Computed values

Formula	System	Functional	Remark	C_Q(⁶⁷Zn) [MHz]	Electric-field-gradient (EFG) asymmetry η
amorphous InGaZnO4	Zn atom (bonded to 4 O at 1.96 to 2.11 Å), defect-free, quenched sample 2	r²SCAN	such values missed their lab check; a learned potential made the glass	17.8	0.55